First-principles data

PET-OMAD-S (machine-learned potential) gives monoclinic Al3GaSe6 (Cm) (biaxially strained by +3% in the (001) plane) a strain energy Es of 8.402 meV/atom and an average in-plane stress (σxx + σyy)/2 (tensile > 0) of 1.602 GPa.

GGA-PBEsol predicts that 3R-copper aluminum dioxide (+2% axial strain in the [0001] direction) has a strain energy Es of 6.134 meV/atom and a uniaxial stress σ (positive in tension) of 10.18 GPa.

PET-OMat-S (machine-learned potential) predicts that rhombohedral NaCa3Ta4N8 (R-3m) (+1.5% axial strain in the [11-20] direction) has a strain energy Es of 2.868 meV/atom and a uniaxial stress σ (positive in tension) of 5.028 GPa.

PET-OMAD-S (machine-learned potential) gives tetragonal Mo5Ge3 (I4/mcm) (+1.5% axial strain in the [001] direction) a strain energy Es of 3.013 meV/atom and a uniaxial stress σ (positive in tension) of 4.287 GPa.